Calculated properties

* monoclinic FeYBa2O5 in P2_1/c, #14: r2SCAN+U shear modulus 41 GPa, modulus of elasticity in tension 106 GPa
* sudovikovite (platinum diselenide): r2SCAN+D4 shear modulus 28 GPa, modulus of elasticity in tension 68 GPa